Calculated properties

Q: What does LDA give for cubic PbO$_2$ in Fm$\bar{3}$m (remark: doubtful: it includes the strain energy of another functional's geometry)?
A: The E − E$_{rutile}$ is 69.52 meV per atom.

Task: estimate the AM05 result for cubic BiO$_2$ (remark: doubtful: it includes the strain energy of another functional's geometry).
Answer: E − E$_{rutile}$ 69.21 meV per atom

Task: estimate the SevenNet-0 (machine-learned potential) result for TaO2 in P21/c.
Answer: E − E$_{rutile}$ -16.54 meV per atom